HfNiH3 (space group Cmcm); DFT (r2SCAN); mean reaction energy for full H2 release: 0.78 eV per molecule; relative mass loss Δm/m0 on full H2 removal: 1.26 %